Calculated properties

r2SCAN-L gives a (010)-oriented surface of Al5Co4Si (C2/m) (t_film = 4.0 Å) a N(E) within ~0.2 eV of E_F of 0.861 states/eV per atom.
HSEsol predicts that a (110)-oriented surface of Pd3Ta2 (I4/mmm) (t_film = 6.0 Å) has a N(E) within ~0.2 eV of E_F of 0.595 states/eV per atom.
optB88-vdW gives the (010) surface of IrIn3 (Cmcm) (9.6 Å film) a N(E) within ~0.2 eV of E_F of 0.511 states/eV per atom.
DFT-PBEsol predicts that a (100) film of FePtNi (about 8 Å thick (on the ordered crystal's own axes), with Mn for the outermost Fe) has a N(E) within ~0.2 eV of E_F of 0.823 states/eV per atom, a spin polarization near the Fermi level of -38.36 % and a largest atomic spin magnetic moment of 3.748 μB.
HISS predicts that a (100) thin film of Ga4LaTi2 (thickness: approx. 14 Å, indexing: ordered cell, substitution: Al for outermost Ga) has a N(E) within ~0.2 eV of E_F of 0.719 states/eV per atom.
DFT-PBEsol predicts that the (110) surface of CaMgAu2 (P4/mmm) (12.1 Å film) (remark: doubtful) has a N(E) within ~0.2 eV of E_F of 0.516 states/eV per atom.
mBEEF gives the (100) surface of HfFeGe (I4/mmm) (3.7 Å film) a N(E) within ~0.2 eV of E_F of 0.758 states/eV per atom, a spin polarization near the Fermi level of -15.82 % and a largest atomic spin magnetic moment of 2.123 μB.
DFT-PBEsol predicts that a (100)-oriented surface of AlPd2ScSr (I-4m2) (t_film = 8.5 Å) (remark: doubtful) has a N(E) within ~0.2 eV of E_F of 0.752 states/eV per atom.
hybrid DFT (HSE06) predicts that CoSc5 (C2/m) has a N(E) within ~0.2 eV of E_F of 0.875 states/eV per atom.
HISS gives a (110)-oriented surface of Mo5Pt4 (I4/mmm) (t_film = 11.8 Å) a N(E) within ~0.2 eV of E_F of 0.686 states/eV per atom.
DFT-PBEsol predicts that the (10-10) surface of Ti6N2O (P-31m) (13.4 Å film) has a N(E) within ~0.2 eV of E_F of 0.790 states/eV per atom.
r2SCAN+SOC predicts that BiInSn (P3m1) has a N(E) within ~0.2 eV of E_F of 0.506 states/eV per atom and an average Fermi velocity of 10.49 10⁵ m/s.
r2SCAN+SOC predicts that a (110)-oriented surface of Pt6SiY2 (C2/m) (t_film = 9.5 Å) has a N(E) within ~0.2 eV of E_F of 0.461 states/eV per atom.
DFT-PBEsol predicts that a (100)-oriented surface of N5Zr4 (I4/m) (t_film = 10.8 Å) has a N(E) within ~0.2 eV of E_F of 0.156 states/eV per atom.
DFT-PBEsol gives a (11-20)-oriented surface of AlCoRh2 (P3m1) (t_film = 4.0 Å) a N(E) within ~0.2 eV of E_F of 1.417 states/eV per atom, a spin polarization near the Fermi level of -11.00 % and a largest atomic spin magnetic moment of 1.653 μB.
DFT (r2SCAN) gives a (11-20)-oriented surface of Cu3Sr (P6_3/mmc) (t_film = 10.4 Å) (remark: doubtful) a N(E) within ~0.2 eV of E_F of 0.520 states/eV per atom.
hybrid DFT (HSE06) predicts that AlAuTa2 (I4/mmm) has a N(E) within ~0.2 eV of E_F of 0.377 states/eV per atom and an average Fermi velocity of 6.641 10⁵ m/s.
DFT (r2SCAN) gives AgCa2In (Pmma) (remark: doubtful) a N(E) within ~0.2 eV of E_F of 0.580 states/eV per atom.
DFT-PBEsol predicts that AgAlAu4Mg2 (R-3m) has a N(E) within ~0.2 eV of E_F of 0.259 states/eV per atom.
DFT (r2SCAN) predicts that a (100)-oriented surface of RuSn2 (I4/mcm) (t_film = 9.5 Å) has a N(E) within ~0.2 eV of E_F of 0.727 states/eV per atom.
DFT-PBEsol gives the (001) surface of Mn2Ni4Zn3 (C2/m) (22.1 Å film) a N(E) within ~0.2 eV of E_F of 0.575 states/eV per atom, a spin polarization near the Fermi level of -5.85 % and a largest atomic spin magnetic moment of 3.131 μB.
DFT (LDA) predicts that Al2InZn2 (I4/mmm) has a N(E) within ~0.2 eV of E_F of 0.275 states/eV per atom.
DFT-PBEsol predicts that the (11-20) surface of LaRhP (P63/mmc) (6.1 Å film) has a N(E) within ~0.2 eV of E_F of 1.018 states/eV per atom.
r2SCAN+SOC gives a (100)-oriented surface of Cu8Ge (I4/mmm) (t_film = 7.6 Å) a N(E) within ~0.2 eV of E_F of 0.346 states/eV per atom.